DFT results

We ran PBE+D3(BJ) on an ultrathin sheet of Sn2GeTe5Se (remark: doubtful: it includes the strain energy of another functional's geometry) and found that its ΔE_mix vs. isostructural 2D Sn2GeSe6 and 2D Sn2GeTe6 is 16.83 meV/atom.
We ran PBE on the PdAuSn2(11-20) surface (P-3m1, trigonal) (4.2 Å thick film) and found that its work function φ is 4.15 eV.
We ran PBE on the BaCr2As2(101) surface (I4/mmm, tetragonal) (3.8 Å thick film) (remark: not the ground state) and found that its density of states within about 0.2 eV of the Fermi energy is 0.290 states/eV per atom, its spin polarization near the Fermi level is 72.57 % and its maximum atom-resolved spin moment is 3.807 μ_B.
When the YCo2B2(101) surface (I4/mmm, tetragonal) (6.6 Å thick film) is calculated with PBE, the work function φ is 4.82 eV.
We ran PET-OMat-S (machine-learned potential) on IrNiGe2 (P21/m) and found that its cell volume per atom is 15.0 Å3/atom.
When the Ti2MnCo(110) surface (P4/mmm, tetragonal) (8.3 Å thick film) is calculated with SevenNet-l3i5 (machine-learned potential), the surface formation energy is 1.83 J m-2.
When the VCrAs2(010) surface (Pmc2_1, orthorhombic) (18.5 Å thick film) is calculated with PBEsol, the density of states within about 0.2 eV of the Fermi energy is 0.728 states/eV per atom.
We ran PBEsol on the (100) surface of Sr2MgB2O6 (C2/m) (3.9 Å film) and found that its electron affinity χ is 1.42 eV.